Calculated properties

PbSnS2 (Amm2, #38), +0.5% (001) biaxial strain by r2SCAN+rVV10 => cell length a 4.168 Å, lattice constant b 4.122 Å, c 11.62 Å, theoretical density 6.489 g/cc, mean distance to the closest neighbouring atom 2.631 Å, distance from sulfur to the closest atom in its first coordination shell 2.522 Å [lab value: unstrained PbSnS2 (teallite, Pnma): density 6.501 g/cm³]
Li2LaRuO6 (Fm-3m, #225) by DFT-PBEsol (remark: without LO-TO splitting) => highest phonon wavenumber at q = 0 (without LO–TO splitting) 826 cm⁻¹
ordered GeS1.5Se0.5 (Cm, #8) by evGW0@r2SCAN => computed VBM–CBM gap 3.69 eV
Cu2MnGeS4 (I-42m, #121) by PET-OMat-S (machine-learned potential) => incompressibility 73 GPa